DFT results

iridium dioxide, neutral Ir-site vacancy in a sheet, cell size N_atoms = 36 by DFT (r2SCAN) => workfunction 6.8 eV
TiTaSi4(010) (space group Amm2), 7.1-Å-thick slab by DFT (PBE) => average DOS within approximately ±0.2 eV of the Fermi level 0.449 states/eV per atom
LuScGa2O6 (space group P-3m1) by hybrid DFT (HSE06) (remark: doubtful: it includes the strain energy of another functional's geometry) => ΔH_mix relative to LuGaO3 (P63/mmc) and ScGaO3 (P63/mmc) 7.463 meV per atom
Be3La2As4 (space group P-6m2) by DFT (PBEsol) => lattice constant a 7.631 angstrom, c-axis length 4.216 angstrom, calculated density 4.721 g cm⁻³, mean nearest-neighbour distance 2.370 angstrom, average distance between La and its 6 nearest neighbours 3.049 angstrom
NaYbS2(11-20) (space group R-3m), 7.8-Å-thick slab by DFT (PBE) (remark: 4f levels left out) => ionization potential 5.1 eV
YNi2B2C (space group I4/mmm), (100) surface, 7.1 Å film by DFT (PBE) => workfunction 4.1 eV
thallium metavanadate(010) (space group Pbcm), 21.9-Å-thick slab by PET-OMAD-S (machine-learned potential) => surface energy γ 0.2 J/m2
ordered Mg0.5Cd0.5S (space group P3m1) by DFT (PBE) => atomic volume 25 Å³ per atom
K2TaNbO6 (space group Amm2), neutral O interstitial, 30-atom cell, from the pure elements by MACE-MPA-0+D3(BJ) (machine-learned potential) => defect formation enthalpy ΔH_f 1.5 eV
ordered W0.5Mo0.5Ge0.5Si1.5(110) (space group P4mm), 9.1-Å-thick slab by DFT (PBEsol) => surface energy γ 2.3 J/m2
barium zinc oxysulfide(100) (space group Cmcm), 5.9-Å-thick slab by DFT (PBEsol) => CBM depth below vacuum 2.6 eV
hafnium orthosilicate(010) (space group Cmmm), 9.8-Å-thick slab by DFT (PBE) => surface energy γ 1.4 J/m2
Sb3GaSeS3Te2 (space group Cm) by r²SCAN+D3(BJ) => average distance between Se and its 3 nearest neighbours 2.688 angstrom, average distance between S and its 3 nearest neighbours 2.695 angstrom
CaCu2Pt3 (space group Cmmm) by DFT (r2SCAN) => average DOS within approximately ±0.4 eV of the Fermi level 0.557 states/eV per atom, ΔH_mix relative to CaCu5 (P6/mmm) and CaPt5 (P6/mmm) -107.3 meV per atom
ordered Hg0.5Cd0.5S0.5Te0.5(11-20) (space group R3m), 8.9-Å-thick slab by DFT (PBEsol) (remark: doubtful: it includes the strain energy of another functional's geometry) => surface energy γ 0.2 J/m2
HfMoN2 (space group P-6m2) by DFT (r2SCAN) (remark: without LO-TO splitting) => maximum zone-center phonon frequency (no LO-TO splitting) 491 cm⁻¹